Computed values

Within MACE-MPA-0 (machine-learned potential), the Cu4Pd7Ti(10-10) surface [No. 164] (film thickness 3.7 Å) is found to have a surface energy per unit area of 1.49 J/m2.

Within r2SCAN, the Ag2Cs3Cl3Br2(100) surface [No. 139] (film thickness 10.2 Å) is found to have an electron affinity of 2.47 eV.

Sr5Mg [P-62m] was studied in BLYP, where its density of electronic states g(E) within roughly 0.2 eV on either side of the Fermi level equals 0.767 states/eV per atom.

Within r2SCAN+SOC, Li substituting for Nb in NbRu2Al [Fm-3m] (25% Li) is found to have a density of electronic states g(E) within roughly 0.4 eV on either side of the Fermi level of 0.585 states/eV per atom.

Rh2MnTeO8 [No. 10] was studied in r2SCAN, where its a-axis length equals 4.477 Å, its b equals 6.130 Å and its unit cell dimension c equals 4.585 Å.

A neutral La interstitial (La_{i}) in SnLa6O12 [No. 148] (38-atom cell, chemical potentials of the pure elements) was studied in N12 (remark: doubtful: it includes the strain energy of another functional's geometry), where its defect formation enthalpy ΔHf equals -7.71 eV.

Within r2SCAN+rVV10, Cd substituting for Li in LiBa2AgP2 [P-6m2] (1 in 4) is found to have a substitution energy E_sub of 1.21 eV.

Mn substituting for Si in hexagonal diamond Si [P63/mmc] (1 in 72) was studied in r2SCAN+rVV10 (remark: doubtful), where its substitution energy E_sub equals 1.89 eV.

Ni substituting for Li in ilmenite-type LiNbO3 [R-3] (1 in 8) was studied in HSE06, where its calculated largest spacing between adjacent energy levels near the Fermi level equals 4.237 eV, its calculated occupied-unoccupied gap equals 0.000 eV, its total spin magnetic moment of the cell equals 1 μ_B and its maximum atom-resolved spin moment equals 1.576 μ_B. In the lab, undoped LiNbO3 (trigonal, R3c) shows a band gap of 4.2 eV (single crystal).

Within r2SCAN, the Ga2Mg2Ca2Sr(11-20) surface [No. 166] (film thickness 4.8 Å) is found to have a density of electronic states g(E) within roughly 0.2 eV on either side of the Fermi level of 0.744 states/eV per atom.

Within LAK, CrAlLa6O2 [No. 225] (remark: doubtful: it includes the strain energy of another functional's geometry) is found to have a formation energy of -1.29 eV atom⁻¹.

Within HSE06+D3, LiYI2Br2 [P2/m] is found to have an a-axis length of 7.167 Å, a b of 4.186 Å, a unit cell dimension c of 7.151 Å, a theoretical density of 4.078 g/cm^3, an average distance from each atom to its closest neighbor of 2.876 Å and a mean nearest-neighbour (NN) distance of iodine for a coordination number of 3 of 2.954 Å.